Relaxed structures from a DFT study of Au on B's site at the As core of the 90° Shockley partial in BAs (F-43m)

They can include metastable forms and reference structures, such as a clean host or a free molecule. Learned potentials proposed many of the starting structures, and made any amorphous part.

The defect in the dipole's cell (As288AuB287), relaxed in r2SCAN:
576
Lattice="16.5858 -16.6472 0.0114 18.557 16.6472 -0.0169 0 0 13.5337" pbc="T T T"
As 17.334 -14.204 0.02
B 19.245 -13.498 0.021
As 13.305 -11.42 0.01
As 19.156 -11.428 0.014
B 15.253 -10.729 0.013
B 21.072 -10.711 0.01
As 9.292 -8.654 0.009
As 21.037 -8.662 0.008
As 15.21 -8.647 0.011
B 17.165 -7.966 0.011
As 17.175 -5.891 0.011
As 22.973 -5.94 0.002
B 24.922 -5.292 0.014
B 7.256 -5.165 0.008
B 13.266 -5.167 0.007
B 19.135 -5.213 0.009
As 24.935 -3.255 0.016
As 7.188 -3.074 0.001
As 13.339 -3.082 0.008
As 19.208 -3.139 0.008
B 26.871 -2.608 0.049
B 21.176 -2.471 0.001
B 3.212 -2.428 0.023
B 15.351 -2.413 0.01
As 15.568 -0.339 0.024
B 17.552 0.349 0.008
B 0.989 0.355 0.031
As 23.796 2.339 0.013
As 17.795 2.421 0.012
As 30.026 2.416 -0.001
As 6.494 2.486 0.005
As 12.065 2.553 0.024
B 25.903 3.045 0.028
B 19.789 3.112 0.012
B 31.961 3.145 -0.005
B 14.002 3.179 0.011
As 14.078 5.228 0.01
As 19.896 5.188 0.01
As 25.87 5.165 -0.002
B 16.022 5.904 0.007
B 21.882 5.868 0.013
B 27.866 5.878 -0.003
As 10.25 7.975 -0.005
As 16.053 7.964 0.007
As 21.91 7.958 0.007
B 12.186 8.645 0.018
B 17.994 8.66 0.003
B 23.877 8.659 0.009
As 12.173 10.689 0.034
As 17.974 10.732 0.001
As 23.858 10.756 0.002
B 14.095 11.383 -0.005
B 19.912 11.432 0
As 19.835 13.509 0
B 15.929 14.186 -0.01
As 27.178 -0.614 0.091
As 2.989 -0.338 0.064
B 6.742 0.393 0.076
B 11.603 0.571 0.296
B 9.95 0.565 0.991
As 29.443 -0.53 1.516
As 9.329 2.54 1.526
B 10.282 -5.116 1.648
As 10.302 -3 1.589
B 7.366 5.963 1.643
As 14.414 -14.206 1.705
B 16.34 -13.499 1.71
As 16.242 -11.428 1.706
As 22.043 -11.401 1.692
B 12.303 -10.719 1.703
B 18.175 -10.737 1.705
As 18.132 -8.67 1.703
As 23.931 -8.655 1.68
As 12.263 -8.63 1.697
B 8.296 -7.952 1.706
B 20.069 -7.984 1.701
B 25.875 -8.006 1.698
B 14.229 -7.945 1.705
As 25.865 -5.976 1.709
As 14.236 -5.86 1.706
As 20.071 -5.93 1.702
As 8.291 -5.829 1.695
B 22.01 -5.272 1.698
B 16.214 -5.189 1.706
As 22.048 -3.231 1.699
As 4.241 -3.102 1.715
As 16.289 -3.111 1.709
B 23.979 -2.627 1.712
B 29.674 -2.549 1.688
B 6.197 -2.363 1.727
B 18.275 -2.431 1.703
B 12.384 -2.35 1.682
As 24.064 -0.626 1.693
As 18.47 -0.358 1.696
B 20.469 0.331 1.676
B 14.691 0.366 1.727
B 33.224 0.354 1.679
As 14.901 2.441 1.704
As 20.751 2.399 1.695
As 3.644 2.453 1.705
B 16.865 3.125 1.703
B 22.799 3.058 1.699
B 28.993 3.137 1.694
B 5.521 3.192 1.687
B 11.179 3.305 1.685
As 16.968 5.197 1.699
As 22.873 5.156 1.699
As 28.901 5.222 1.691
As 11.206 5.308 1.693
B 24.875 5.838 1.713
B 13.142 5.937 1.699
B 18.931 5.888 1.698
As 13.157 7.975 1.705
As 18.967 7.965 1.696
As 24.883 7.962 1.699
B 15.087 8.661 1.697
B 20.926 8.66 1.696
As 15.066 10.717 1.695
As 20.909 10.745 1.693
B 16.988 11.422 1.69
B 22.862 11.459 1.694
As 16.91 13.491 1.683
B 18.823 14.201 1.687
As 18.612 16.293 1.694
B 27.784 -5.281 1.755
As 27.755 -3.229 1.802
As 12.726 -0.28 1.768
B 3.965 0.375 1.766
As 26.988 2.598 1.756
As 6.033 -0.266 1.866
Au 26.228 0.351 1.992
As 9.845 -0.235 3.027
B 8.352 3.275 3.247
B 9.402 -2.295 3.29
As 32.262 -0.374 3.334
B 30.206 0.332 3.298
As 8.333 5.296 3.313
As 17.337 -14.204 3.401
B 19.246 -13.493 3.405
As 13.297 -11.431 3.396
As 19.155 -11.429 3.397
B 15.248 -10.736 3.398
B 21.074 -10.728 3.392
As 9.289 -8.657 3.4
As 15.208 -8.654 3.396
As 21.035 -8.675 3.391
B 17.163 -7.971 3.395
B 22.967 -7.995 3.38
B 11.261 -7.934 3.386
As 22.96 -5.96 3.392
As 17.174 -5.897 3.396
As 11.26 -5.82 3.369
B 24.904 -5.334 3.402
B 13.254 -5.151 3.398
B 19.131 -5.216 3.395
B 7.308 -5.105 3.396
As 24.895 -3.318 3.421
As 30.621 -3.196 3.398
As 13.307 -3.058 3.408
As 19.202 -3.144 3.395
As 7.295 -2.969 3.391
B 21.162 -2.474 3.393
B 3.194 -2.432 3.397
B 15.335 -2.406 3.406
As 21.316 -0.393 3.387
As 2.97 -0.341 3.412
As 15.547 -0.333 3.441
B 23.278 0.247 3.369
B 0.993 0.357 3.386
B 11.788 0.397 3.442
B 17.555 0.35 3.412
As 23.756 2.329 3.397
As 17.8 2.422 3.394
As 29.99 2.417 3.376
As 12.028 2.482 3.372
As 6.472 2.555 3.393
B 13.977 3.143 3.392
B 19.795 3.11 3.387
B 31.945 3.131 3.381
As 14.065 5.209 3.388
As 19.9 5.19 3.386
As 25.86 5.167 3.443
B 16.014 5.891 3.388
B 21.888 5.873 3.386
B 27.864 5.873 3.395
B 10.252 5.966 3.377
As 10.251 7.99 3.388
As 16.047 7.956 3.385
As 21.918 7.968 3.384
B 12.19 8.645 3.396
B 17.989 8.654 3.386
B 23.892 8.677 3.388
As 12.178 10.683 3.414
As 17.969 10.727 3.381
As 23.886 10.789 3.381
B 14.092 11.394 3.39
B 19.906 11.427 3.381
As 19.825 13.502 3.376
B 15.924 14.189 3.369
B 25.897 3.047 3.467
B 26.778 -2.577 3.562
B 6.925 0.561 3.692
As 26.39 -0.62 4.159
B 8.569 0.556 4.401
As 9.191 2.52 4.926
As 10.289 -3 5.04
As 24.124 -0.609 5.009
As 29.46 -0.407 5.049
B 33.217 0.35 5.038
B 7.373 5.947 5.031
As 14.406 -14.211 5.087
B 16.336 -13.506 5.094
As 16.239 -11.432 5.091
As 22.04 -11.394 5.091
B 12.292 -10.737 5.088
B 18.174 -10.739 5.09
As 18.132 -8.67 5.088
As 23.936 -8.662 5.068
As 12.257 -8.643 5.079
B 8.291 -7.954 5.091
B 14.225 -7.954 5.086
B 20.07 -7.983 5.084
B 25.873 -7.998 5.091
As 25.87 -5.97 5.103
As 14.236 -5.869 5.084
As 20.073 -5.927 5.087
As 8.289 -5.835 5.086
B 22.012 -5.266 5.085
B 27.805 -5.319 5.129
B 16.214 -5.194 5.087
B 10.274 -5.117 5.066
As 22.044 -3.224 5.093
As 4.221 -3.12 5.081
As 16.294 -3.118 5.089
B 23.969 -2.621 5.102
B 29.648 -2.503 5.085
B 6.155 -2.367 5.08
B 18.278 -2.432 5.088
B 12.335 -2.344 5.121
As 18.475 -0.357 5.098
B 20.447 0.337 5.084
B 3.846 0.371 5.116
B 14.574 0.373 5.147
As 14.886 2.44 5.092
As 20.739 2.407 5.08
As 3.641 2.459 5.086
B 16.861 3.121 5.084
B 22.773 3.079 5.071
B 28.972 3.105 5.1
B 5.525 3.21 5.089
B 11.13 3.176 5.059
As 11.178 5.234 5.062
As 16.966 5.195 5.08
As 22.859 5.172 5.08
As 28.89 5.192 5.083
B 13.122 5.901 5.079
B 18.932 5.884 5.078
B 24.85 5.877 5.105
As 13.146 7.953 5.083
As 18.966 7.961 5.076
As 24.873 7.979 5.088
B 15.084 8.641 5.076
B 20.925 8.653 5.076
As 15.069 10.697 5.072
As 20.905 10.737 5.072
B 16.988 11.418 5.071
B 22.854 11.445 5.072
As 16.916 13.492 5.063
B 18.832 14.201 5.067
As 18.629 16.293 5.054
As 27.791 -3.29 5.174
As 5.798 -0.286 5.169
As 12.495 -0.257 5.242
As 27.008 2.37 5.185
B 27.542 0.327 5.453
As 8.674 -0.265 6.405
B 9.133 -2.325 6.664
As 32.358 -0.374 6.741
B 23.422 0.294 6.733
B 30.414 0.303 6.709
As 23.751 2.363 6.75
B 8.349 3.253 6.659
As 8.325 5.278 6.717
As 17.338 -14.204 6.786
B 19.248 -13.497 6.788
As 13.295 -11.436 6.781
As 19.159 -11.426 6.782
B 15.246 -10.735 6.783
B 21.075 -10.708 6.778
As 9.284 -8.669 6.783
As 15.205 -8.654 6.78
As 21.041 -8.656 6.776
B 11.258 -7.956 6.767
B 17.162 -7.968 6.78
B 22.978 -7.973 6.762
As 17.174 -5.892 6.781
As 22.983 -5.927 6.774
As 11.27 -5.849 6.75
B 24.931 -5.272 6.792
B 7.254 -5.164 6.776
B 13.261 -5.171 6.775
B 19.135 -5.209 6.779
As 24.958 -3.222 6.808
As 30.64 -3.225 6.758
As 7.187 -3.074 6.768
As 13.336 -3.085 6.777
As 19.206 -3.135 6.784
B 21.171 -2.46 6.779
B 3.212 -2.429 6.786
B 15.348 -2.414 6.779
As 21.39 -0.384 6.75
As 2.991 -0.339 6.826
As 15.566 -0.34 6.793
B 17.548 0.35 6.778
B 0.992 0.355 6.791
B 6.742 0.393 6.842
As 17.795 2.421 6.777
As 30.011 2.381 6.779
As 6.494 2.485 6.771
As 12.065 2.553 6.79
B 25.827 3.027 6.802
B 19.79 3.113 6.773
B 31.95 3.132 6.775
B 14.002 3.178 6.776
As 25.849 5.145 6.784
As 14.079 5.228 6.774
As 19.894 5.189 6.773
B 10.252 5.94 6.752
B 16.023 5.903 6.772
B 21.878 5.868 6.774
B 27.844 5.856 6.77
As 10.253 7.969 6.761
As 16.053 7.963 6.77
As 21.908 7.958 6.772
B 12.192 8.629 6.781
B 17.995 8.658 6.768
B 23.874 8.663 6.778
As 12.185 10.666 6.798
As 17.975 10.73 6.764
As 23.856 10.758 6.769
B 14.103 11.372 6.76
B 19.912 11.431 6.765
As 19.835 13.508 6.763
B 15.94 14.18 6.755
B 26.906 -2.584 6.889
B 11.602 0.57 7.062
As 27.251 -0.588 7.248
B 9.95 0.565 7.757
As 29.517 -0.557 8.326
As 9.329 2.539 8.292
As 23.933 -8.658 8.446
B 10.279 -5.118 8.415
As 10.3 -3.002 8.356
B 12.382 -2.35 8.45
B 33.25 0.35 8.437
B 7.366 5.96 8.409
As 16.921 13.485 8.448
As 14.424 -14.21 8.47
B 16.347 -13.498 8.476
As 16.245 -11.426 8.472
As 22.044 -11.402 8.459
B 12.263 -10.777 8.471
B 18.18 -10.731 8.472
As 12.239 -8.665 8.464
As 18.139 -8.661 8.469
B 8.291 -7.955 8.474
B 14.214 -7.966 8.472
B 20.08 -7.967 8.468
B 25.876 -8.014 8.463
As 25.873 -5.988 8.474
As 14.227 -5.872 8.473
As 20.09 -5.905 8.469
As 8.289 -5.831 8.462
B 27.805 -5.334 8.518
B 16.208 -5.194 8.473
B 22.039 -5.228 8.466
As 22.098 -3.162 8.468
As 4.239 -3.101 8.482
As 16.284 -3.114 8.478
B 29.708 -2.589 8.465
B 24.05 -2.503 8.485
B 6.196 -2.363 8.494
B 18.27 -2.43 8.473
As 18.465 -0.355 8.469
As 24.213 -0.419 8.456
As 12.725 -0.281 8.535
B 20.462 0.337 8.45
B 3.964 0.375 8.532
B 14.688 0.367 8.495
As 26.737 2.319 8.538
As 14.901 2.442 8.471
As 20.744 2.406 8.464
As 3.645 2.453 8.472
B 28.883 2.985 8.465
B 16.867 3.126 8.471
B 22.784 3.07 8.466
B 5.522 3.191 8.453
B 11.18 3.303 8.451
As 28.834 5.126 8.458
As 16.968 5.198 8.466
As 22.862 5.164 8.467
As 11.208 5.305 8.459
B 24.861 5.844 8.483
B 13.145 5.931 8.464
B 18.931 5.888 8.465
As 13.163 7.965 8.47
As 18.966 7.965 8.463
As 24.877 7.963 8.468
B 15.092 8.654 8.463
B 20.925 8.658 8.463
As 15.074 10.709 8.461
As 20.908 10.744 8.46
B 16.994 11.417 8.456
B 22.86 11.46 8.461
B 18.83 14.199 8.452
As 18.627 16.292 8.454
As 27.804 -3.309 8.562
As 6.032 -0.266 8.632
B 26.163 0.288 8.692
As 9.844 -0.235 9.793
B 8.352 3.273 10.014
B 22.97 -7.99 10.143
As 11.256 -5.827 10.134
B 9.401 -2.295 10.056
As 21.343 -0.377 10.148
As 32.312 -0.377 10.098
B 23.303 0.292 10.131
B 30.305 0.32 10.058
As 29.994 2.392 10.13
As 12.028 2.482 10.139
B 31.945 3.127 10.135
As 8.334 5.293 10.079
B 10.254 5.962 10.143
As 23.884 10.791 10.149
As 19.826 13.502 10.145
B 15.944 14.181 10.139
As 17.342 -14.203 10.167
B 19.249 -13.492 10.171
As 13.294 -11.44 10.158
As 19.158 -11.427 10.163
B 15.246 -10.738 10.161
B 21.076 -10.725 10.157
As 9.283 -8.672 10.161
As 15.207 -8.657 10.16
As 21.039 -8.671 10.156
B 17.164 -7.969 10.16
B 11.253 -7.945 10.15
As 22.968 -5.952 10.153
As 17.177 -5.894 10.161
B 24.91 -5.329 10.156
B 13.25 -5.155 10.164
B 19.137 -5.207 10.159
B 7.306 -5.103 10.162
As 24.92 -3.311 10.161
As 30.648 -3.215 10.169
As 13.304 -3.06 10.174
As 19.212 -3.136 10.159
As 7.294 -2.969 10.157
B 21.175 -2.453 10.156
B 3.194 -2.433 10.166
B 15.331 -2.406 10.173
As 2.972 -0.341 10.18
As 15.543 -0.333 10.209
B 0.997 0.357 10.155
B 11.787 0.397 10.209
B 17.55 0.352 10.18
As 17.8 2.423 10.165
As 23.725 2.356 10.19
As 6.472 2.554 10.159
B 25.823 3.022 10.237
B 13.977 3.143 10.16
B 19.798 3.113 10.161
As 25.848 5.14 10.195
As 14.066 5.209 10.158
As 19.898 5.192 10.157
B 27.846 5.85 10.157
B 16.015 5.891 10.157
B 21.886 5.871 10.16
As 10.254 7.984 10.153
As 16.048 7.955 10.155
As 21.917 7.968 10.154
B 12.198 8.627 10.165
B 17.99 8.653 10.155
B 23.889 8.681 10.154
As 12.193 10.656 10.182
As 17.971 10.726 10.151
B 14.105 11.378 10.16
B 19.907 11.426 10.15
B 26.82 -2.609 10.251
As 26.518 -0.602 10.509
B 6.924 0.56 10.459
B 8.568 0.556 11.168
As 24.229 -0.582 11.717
As 9.191 2.52 11.694
As 14.41 -14.209 11.848
B 12.295 -10.735 11.848
As 23.936 -8.663 11.831
As 12.259 -8.642 11.841
B 14.226 -7.953 11.85
B 20.074 -7.979 11.848
As 14.237 -5.867 11.849
As 20.08 -5.92 11.85
As 8.289 -5.834 11.849
B 22.024 -5.254 11.843
B 10.274 -5.117 11.831
As 22.068 -3.205 11.844
As 10.288 -2.999 11.806
B 24.009 -2.596 11.837
B 29.657 -2.504 11.838
B 6.155 -2.367 11.848
As 29.527 -0.4 11.767
B 20.455 0.339 11.84
B 33.23 0.351 11.813
B 28.978 3.106 11.844
B 11.13 3.176 11.827
As 11.178 5.234 11.831
As 28.895 5.193 11.84
B 7.373 5.947 11.796
B 18.931 5.885 11.849
As 18.966 7.961 11.846
As 24.874 7.978 11.848
B 15.085 8.639 11.848
B 20.925 8.653 11.846
As 15.071 10.694 11.846
As 20.904 10.737 11.841
B 16.99 11.418 11.842
B 22.854 11.446 11.84
As 16.92 13.491 11.837
B 18.834 14.2 11.839
As 18.635 16.293 11.828
B 16.339 -13.503 11.855
As 16.242 -11.429 11.854
As 22.04 -11.395 11.857
B 18.177 -10.736 11.854
As 18.135 -8.667 11.853
B 8.292 -7.954 11.853
B 25.874 -8 11.851
As 25.87 -5.973 11.858
B 27.808 -5.325 11.877
B 16.216 -5.193 11.851
As 27.794 -3.299 11.895
As 4.221 -3.12 11.85
As 16.296 -3.117 11.853
B 18.281 -2.43 11.85
B 12.334 -2.344 11.887
As 18.479 -0.355 11.859
As 5.797 -0.286 11.939
B 27.599 0.32 11.911
B 3.845 0.371 11.885
B 14.572 0.373 11.914
As 14.885 2.441 11.86
As 20.742 2.408 11.86
As 27.016 2.364 11.895
As 3.64 2.459 11.853
B 16.86 3.121 11.853
B 22.778 3.078 11.875
B 5.525 3.21 11.856
As 16.966 5.196 11.85
As 22.861 5.171 11.859
B 13.122 5.901 11.85
B 24.853 5.874 11.859
As 13.147 7.952 11.858
As 12.493 -0.256 12.009
As 8.674 -0.265 13.172
B 9.133 -2.326 13.431
B 8.348 3.254 13.427
B 22.974 -7.981 13.525
B 11.267 -7.944 13.532
As 11.274 -5.841 13.514
As 30.624 -3.213 13.527
As 21.398 -0.395 13.497
As 32.346 -0.367 13.512
B 23.452 0.258 13.492
B 30.398 0.327 13.471
As 8.324 5.28 13.484
B 10.251 5.945 13.52
